PdSb2O4 (P4/ncc)
functional: r2SCAN
electrons per atom (filled shells, Pd 4d): 8.6
band centre from the Fermi level (filled shells, Pd 4d): -3.36 eV
electrons per atom (filled shells, Sb 5s): 1.5
band centre from the Fermi level (filled shells, Sb 5s): -8.17 eV
electrons per atom (filled shells, Sb 5p): 1.6
band centre from the Fermi level (filled shells, Sb 5p): -5.33 eV

Ta4NiAs (I422)
functional: r2SCAN
electrons per atom (filled shells, Ta 5d): 4.1
band centre from the Fermi level (filled shells, Ta 5d): -2.48 eV
electrons per atom (filled shells, Ni 3d): 8.7
band centre from the Fermi level (filled shells, Ni 3d): -2.70 eV
electrons per atom (filled shells, As 4s): 1.4
band centre from the Fermi level (filled shells, As 4s): -13.34 eV